Formula	Case	Theory	Greatest force pulling the fragment of 1 Al and 1 Cl back [eV/Å]	Rise of the fragment of 1 Al and 1 Cl at the greatest force [Å]	Angle of its flight from the normal (as the fragment of 1 Al and 1 Cl comes clear) [degrees]	Kinetic energy of its lateral motion (as the fragment of 1 Al and 1 Cl comes clear) [eV]	Kinetic energy of its rotation and vibration (as the fragment of 1 Al and 1 Cl comes clear) [eV]	Kinetic energy of the slab (as the fragment of 1 Al and 1 Cl comes clear) [eV]
chlorinated α-Al2O3(0001), with 5.1 terminal Cl and 5.1 bridging OH per nm²	recoil ejection of AlCl from the surface, kick along the outward normal to the group fragment of 1 Al and 1 Cl as a whole, which has 3 Al-O bonds to the surface and whose Al lies 2.09 Å below the highest atom, 1.37 nm² cell at 0 K, one trajectory after a recoil of 20.64 eV	r2SCAN molecular dynamics	7.81	1.12	3	0.02	0.04	1.40